DFT results

LAK on r2SCAN geometries predicts that an O atom (bonded to 1 Ga and 3 Zn; 3.67 Å from the defect) at an O vacancy (charge 0; the missing O was bonded to 1 Ga and 2 Zn; nearest metals Ga at 1.5 Å, Zn at 1.5 Å, Zn at 1.8 Å, Ga at 3.1 Å and Zn at 3.2 Å) in amorphous Ga-Zn oxide (Ga:Zn = 1:5) (remark: such values missed their lab check; a learned potential made the glass; the sign means little, as η is near 1) has a ¹⁷O C_Q of 2.64 MHz.
DFT (r2SCAN) predicts that an O atom (bonded to 2 Ga and 1 Zn; 3.60 Å from the defect) at an O vacancy (charge +2; the missing O was bonded to 2 Ga; nearest metals Ga at 1.6 Å, Ga at 2.7 Å, Zn at 2.8 Å, Ga at 3.1 Å and In at 3.5 Å) in amorphous In-Ga-Zn-O (In:Ga:Zn = 1:3:2) (remark: such values missed their lab check; a learned potential made the glass; includes a lasting rearrangement of the glass) has a ¹⁷O C_Q of 4.52 MHz and a quadrupole asymmetry parameter η of 0.50.
LAK on r2SCAN geometries predicts that an O atom (bonded to 1 In, 1 Ga and 1 Zn at 1.83 to 2.06 Å) in amorphous In-Ga-Zn-O (In:Ga:Zn = 1:4:1) (defect-free, melt-quenched sample 3) (remark: such values missed their lab check; a learned potential made the glass) has a ¹⁷O C_Q of 4.94 MHz.
HSE06 on r2SCAN geometries predicts that an O atom (bonded to 2 Ga and 2 Zn; to 2 Ga and 1 Zn without the defect; 2.77 Å from the defect) at an O vacancy holding one H (charge -1; as H on metal; the missing O was bonded to 2 Ga and 1 Zn; nearest metals Ga at 1.2 Å, Ga at 1.7 Å, Zn at 2.7 Å, Ga at 3.5 Å and Zn at 3.6 Å) in amorphous GaZnO_x (Ga/Zn = 1/1) (remark: such values missed their lab check; a learned potential made the glass; metals trap two of the electrons) has a ¹⁷O C_Q of 3.81 MHz.
LAK on r2SCAN geometries predicts that an O atom (bonded to 3 Ga and 1 Zn; 2.96 Å from the defect) at an O vacancy with one H 2.0 Å away (charge -1; as H on metal; the missing O was bonded to 2 Ga and 2 Zn; the metals nearest to the vacant site are Ga at 1.5 Å, Zn at 1.6 Å, Ga at 2.0 Å, Zn at 2.7 Å and Zn at 2.8 Å) in amorphous GaZnO_x (Ga/Zn = 2/1) (remark: such values missed their lab check; a learned potential made the glass; metals trap two of the electrons) has a ¹⁷O C_Q of -1.91 MHz.
DFT (r2SCAN) predicts that an O atom (bonded to 4 In; 3.46 Å from the defect) at an O vacancy holding one H (charge -1; as H on metal; the missing O was bonded to 4 In; nearest metals In at 1.7 Å, In at 2.3 Å, In at 2.4 Å, In at 2.7 Å and In at 3.2 Å) in amorphous InGaO_x (In/Ga = 3/1) (remark: such values missed their lab check; a learned potential made the glass; it may ionize in a larger cell; metals trap two of the electrons, and in HSE06 such forms are almost never as stable as charge +1; the sign means little, as η is near 1) has a ¹⁷O C_Q of 2.16 MHz and a quadrupole asymmetry parameter η of 0.92.
DFT (r2SCAN) gives an O atom (bonded to 3 Ga; 3.78 Å from the defect) at an O vacancy holding one H (charge -1; as H on metal; the missing O was bonded to 3 Ga; nearest metals Ga at 1.6 Å, In at 2.2 Å, Ga at 2.3 Å, Ga at 2.9 Å and Ga at 3.4 Å) in amorphous InGaO_x (In/Ga = 1/2) (remark: such values missed their lab check; a learned potential made the glass; metals trap two of the electrons, and in HSE06 such forms are almost never as stable as charge +1) a ¹⁷O C_Q of 5.85 MHz and a quadrupole asymmetry parameter η of 0.34.
DFT (r2SCAN) gives an O atom (bonded to 3 In and 1 Zn; 3.77 Å from the defect) at interstitial H (charge -1; as H on metal; nearest metals Zn at 1.6 Å, In at 1.9 Å, In at 3.0 Å, In at 3.4 Å and In at 3.5 Å) in amorphous In-Ga-Zn-O (In:Ga:Zn = 3:1:1) (remark: such values missed their lab check; a learned potential made the glass; usually not the lowest form at this charge; the sign means little, as η is near 1) a ¹⁷O C_Q of -0.76 MHz and a quadrupole asymmetry parameter η of 0.96.
r2SCAN with semicore states predicts that an O atom (bonded to 1 In and 2 Ga at 1.83 to 2.10 Å) in amorphous In-Ga-Zn oxide (In:Ga:Zn = 2:3:1) (defect-free, quenched sample 3) (remark: such values missed their lab check; a learned potential made the glass) has a ¹⁷O C_Q of 4.80 MHz.
DFT (r2SCAN) predicts that an O atom (bonded to 1 Ga and 2 Zn; to 2 Ga and 1 Zn without the defect; 3.64 Å from the defect) at interstitial H (charge +1; as a hydroxyl; nearest metals Ga at 2.4 Å, Zn at 2.5 Å, Ga at 3.0 Å, Ga at 3.1 Å and Ga at 3.2 Å) in amorphous GaZnO_x (Ga/Zn = 5/1) (remark: such values missed their lab check; a learned potential made the glass) has a ¹⁷O C_Q of 4.56 MHz and a quadrupole asymmetry parameter η of 0.70.
HSE06 on r2SCAN geometries predicts that an O atom (bonded to 2 In and 2 Zn; 3.35 Å from the defect) at interstitial H (charge -1; as H on metal; nearest metals Zn at 1.7 Å, In at 2.1 Å, In at 3.0 Å, Zn at 3.3 Å and In at 3.9 Å) in amorphous In-Zn oxide (In:Zn = 2:1) (remark: such values missed their lab check; a learned potential made the glass; usually not the lowest form at this charge) has a ¹⁷O C_Q of 2.82 MHz.
HSE06 on r2SCAN geometries predicts that an O atom (bonded to 3 In and 1 Zn; 3.56 Å from the defect) at an O vacancy holding one H (charge +1; as H on metal; the missing O was bonded to 2 In and 2 Zn; nearest metals Zn at 2.0 Å, In at 2.3 Å, In at 2.3 Å, Zn at 3.0 Å and Zn at 3.1 Å) in amorphous In-Ga-Zn oxide (In:Ga:Zn = 2:1:3) (remark: such values missed their lab check; a learned potential made the glass) has a ¹⁷O C_Q of 3.73 MHz.
DFT (r2SCAN) predicts that an O atom (bonded to 1 In, 1 Ga and 2 Zn; 2.93 Å from the defect) at an O vacancy holding one H (charge -1; as H on metal; the missing O was bonded to 1 Ga and 3 Zn; nearest metals Zn at 1.7 Å, Ga at 2.1 Å, Zn at 2.5 Å, Zn at 2.8 Å and In at 2.8 Å) in amorphous In-Ga-Zn oxide (In:Ga:Zn = 2:1:2) (remark: such values missed their lab check; a learned potential made the glass; it may ionize in a larger cell; metals trap two of the electrons, and in HSE06 such forms are almost never as stable as charge +1; the sign means little, as η is near 1) has a ¹⁷O C_Q of 2.44 MHz and a quadrupole asymmetry parameter η of 0.95.
HSE06 on r2SCAN geometries gives an O atom (bonded to 1 In and 2 Ga; 2.84 Å from the defect) at an O vacancy with one H 2.1 Å away (charge -1; as H on metal; the missing O was bonded to 1 Ga and 3 Zn; the metals nearest to the vacant site are Ga at 1.5 Å, Zn at 1.7 Å, Zn at 1.8 Å, Zn at 2.0 Å and Zn at 3.3 Å) in amorphous In-Ga-Zn-O (In:Ga:Zn = 1:1:2) (remark: such values missed their lab check; a learned potential made the glass; it may ionize in a larger cell; metals trap two of the electrons, and in HSE06 such forms are almost never as stable as charge +1) a ¹⁷O C_Q of 5.93 MHz.
LAK on r2SCAN geometries gives an O atom (bonded to 1 Ga and 2 Zn; 2.94 Å from the defect) at interstitial H (charge +1; as a hydroxyl; nearest metals Zn at 2.5 Å, Zn at 2.5 Å, Zn at 2.6 Å, Ga at 3.1 Å and In at 3.6 Å) in amorphous In-Ga-Zn-O (In:Ga:Zn = 1:3:6) (remark: such values missed their lab check; a learned potential made the glass; includes a lasting rearrangement of the glass) a ¹⁷O C_Q of 4.27 MHz.
HSE06 on r2SCAN geometries predicts that an O atom (bonded to 1 In, 1 Ga and 1 Zn; 3.05 Å from the defect) at interstitial H (charge -1; as a hydroxyl; nearest metals Ga at 2.2 Å, Zn at 2.4 Å, Zn at 2.5 Å, Ga at 2.5 Å and Zn at 2.6 Å) in amorphous In-Ga-Zn oxide (In:Ga:Zn = 1:2:1) (remark: such values missed their lab check; a learned potential made the glass; metals trap two of the electrons, and in HSE06 such forms are almost never as stable as charge +1; includes a lasting rearrangement of the glass) has a ¹⁷O C_Q of 5.71 MHz.